First-principles data

La4Ag3Au (Pmm2, orthorhombic); DFT (r2SCAN); Au-site V_zz: 18.1 ×10²¹ V/m²; EFG asymmetry (Au): 0.10; magnitude of C_Q(Au): 239 MHz; highest pure quadrupole resonance frequency of gold: 120 MHz
La2PdPt (P2_1/m, monoclinic); DFT (r2SCAN); Pt-site V_zz: 13.0 ×10²¹ V/m²; EFG asymmetry (Pt): 0.35
ZrPd2Pt (Cmcm, orthorhombic); DFT (r2SCAN); Pt-site V_zz: 20.0 ×10²¹ V/m²; EFG asymmetry (Pt): 0.14
Rb2Au2Pb (C2/c, monoclinic); DFT (r2SCAN); Au-site V_zz: 25.3 ×10²¹ V/m²; EFG asymmetry (Au): 0.53
FePd9Au2 (P4/mmm, tetragonal); DFT (r2SCAN); Au-site V_zz: 1.69 ×10²¹ V/m²; EFG asymmetry (Au): 0.00; magnitude of C_Q(Au): 22.3 MHz; highest pure quadrupole resonance frequency of gold: 11.1 MHz
LaPt3Ga2 (P6/mmm); DFT (r2SCAN); La-site V_zz: 1.77 ×10²¹ V/m²; magnitude of C_Q(La): 8.82 MHz; highest pure quadrupole resonance frequency of lanthanum: 1.89 MHz; Pt-site V_zz: 3.71 ×10²¹ V/m²; EFG asymmetry (Pt): 0.56
TaNiRuIr (Pmmm, orthorhombic); DFT (r2SCAN); Ir-site V_zz: 12.9 ×10²¹ V/m²; EFG asymmetry (Ir): 0.41; magnitude of C_Q(Ir): 254 MHz; highest pure quadrupole resonance frequency of iridium: 130 MHz
HfPtAu2 (Pmmn, orthorhombic); DFT (r2SCAN); Au-site V_zz: -5.37 ×10²¹ V/m²; EFG asymmetry (Au): 0.27; magnitude of C_Q(Au): 71.0 MHz; highest pure quadrupole resonance frequency of gold: 35.9 MHz
Pt2VGa (P4/mmm, tetragonal); DFT (r2SCAN); Pt-site V_zz: 6.61 ×10²¹ V/m²; EFG asymmetry (Pt): 0.00
HgSe (Pnma); r2SCAN+rVV10; Hg-site V_zz: 53.0 ×10²¹ V/m²; EFG asymmetry (Hg): 0.23; magnitude of C_Q(Hg): 496 MHz; highest pure quadrupole resonance frequency of mercury: 250 MHz
Cu5AuGa2 (I4/mmm, tetragonal); DFT (r2SCAN); Au-site V_zz: -10.7 ×10²¹ V/m²; EFG asymmetry (Au): 0.00; magnitude of C_Q(Au): 142 MHz; highest pure quadrupole resonance frequency of gold: 70.8 MHz
LaAu2Sn (P6_3/mmc, hexagonal); DFT (r2SCAN); La-site V_zz: 0.64 ×10²¹ V/m²; magnitude of C_Q(La): 3.18 MHz; Au-site V_zz: -0.76 ×10²¹ V/m²; EFG asymmetry (Au): 0.00
SrIrIn (C2/m, monoclinic); DFT (r2SCAN); Ir-site V_zz: 5.16 ×10²¹ V/m²; EFG asymmetry (Ir): 0.33
HfZr2Ir2PdAl3 (Amm2, orthorhombic); DFT (r2SCAN); Ir-site V_zz: 44.3 ×10²¹ V/m²; EFG asymmetry (Ir): 0.02; magnitude of C_Q(Ir): 874 MHz; highest pure quadrupole resonance frequency of iridium: 437 MHz
CoPt2 (Cmcm, orthorhombic); DFT (r2SCAN); Co-site V_zz: -3.63 ×10²¹ V/m²; EFG asymmetry (Co): 0.34; magnitude of C_Q(Co): 36.9 MHz; highest pure quadrupole resonance frequency of cobalt: 7.80 MHz
Au2ZnSb (C2/m, monoclinic); DFT (r2SCAN); Au-site V_zz: 6.54 ×10²¹ V/m²; EFG asymmetry (Au): 0.90; magnitude of C_Q(Au): 86.5 MHz; highest pure quadrupole resonance frequency of gold: 48.7 MHz
RbYHgBr6 (P-31c, trigonal); r2SCAN+rVV10; Hg-site V_zz: -1.23 ×10²¹ V/m²; EFG asymmetry (Hg): 0.00; magnitude of C_Q(Hg): 11.5 MHz; highest pure quadrupole resonance frequency of mercury: 5.77 MHz
Tl2HgUI6 (P1, triclinic); r2SCAN+U; Hg-site V_zz: -1.49 ×10²¹ V/m²; EFG asymmetry (Hg): 0.99; magnitude of C_Q(Hg): 13.9 MHz; highest pure quadrupole resonance frequency of mercury: 8.02 MHz
Sr6PtAg2 (P2_1/c, monoclinic); DFT (r2SCAN); Pt-site V_zz: -3.43 ×10²¹ V/m²; EFG asymmetry (Pt): 0.80
Rb2U2NpS6 (C2/m, monoclinic); r2SCAN+rVV10; Rb-site V_zz: -4.96 ×10²¹ V/m²; EFG asymmetry (Rb): 0.03; magnitude of C_Q(Rb): 16.0 MHz; highest pure quadrupole resonance frequency of rubidium: 8.00 MHz
Mg8IrGa2 (C2/m); DFT (r2SCAN); Ir-site V_zz: -11.1 ×10²¹ V/m²; EFG asymmetry (Ir): 0.17; magnitude of C_Q(Ir): 219 MHz; highest pure quadrupole resonance frequency of iridium: 110 MHz
IrGa3 (P4_2/mnm, tetragonal); DFT (r2SCAN); Ir-site V_zz: 4.53 ×10²¹ V/m²; EFG asymmetry (Ir): 0.64; magnitude of C_Q(Ir): 89.4 MHz; highest pure quadrupole resonance frequency of iridium: 47.7 MHz
Mn2RhPt (P4/mmm, tetragonal); DFT (r2SCAN); Pt-site V_zz: 10.4 ×10²¹ V/m²; EFG asymmetry (Pt): 0.00
IrNb9S20 (P-1); r2SCAN+rVV10; Ir-site V_zz: 16.7 ×10²¹ V/m²; EFG asymmetry (Ir): 0.63; magnitude of C_Q(Ir): 329 MHz; highest pure quadrupole resonance frequency of iridium: 175 MHz